TaNb4C5 (space group C2/m) was studied in PBEsol, where its calculated density equals 9.260 g/cm³, its average nearest-neighbor distance ⟨dNN⟩ equals 2.211 angstrom, its cell parameter a equals 10.43 angstrom, its unit-cell parameter b equals 3.142 angstrom, its unit-cell parameter c equals 7.703 angstrom and its cell angle beta (conventional cell) equals 119.5 °.

bismuth scandium oxide (space group Pm-3m) (constrained to the BiRuO3 lattice) was studied in PBEsol, where its computed Eg^dir equals 1.126 eV.

Within GW (G0W0 from LDA), ZrCdCSe (space group P3m1) is found to have a computed band gap of 1.50 eV.

Within HSE06, AlGaScN3 (space group I4mm) (-3% biaxial (001) strain at constant perpendicular cell length) is found to have a computed band gap of 1.83 eV.